Computed values

Formula	Space group	System	Method	Lowest optical phonon at the zone centre (negative if imaginary) [cm⁻¹]
Ta₂Ni₃Ir	R3̄m	-	HSE06	18.07
CuIn₂	I4/mcm	fixed AuIn₂ cell	PBEsol	37.91
LaAuOS	P4/nmm	-	PBEsol	-117.9
Rh₃AsP	I2₁2₁2₁	-	PBEsol	-61.10